DFT results

With r²SCAN, we obtain for the CaTcSiO$_{5}$ (100) surface (No. 15) (on: cation) (remark: with the H2O split) a ΔE$_{ads}$(H$_{2}$O) at a metal/metalloid cation site of -1.69 eV and a cation-site adsorption energy of H$_{2}$O relative to that of NH$_{3}$ of -0.05 eV.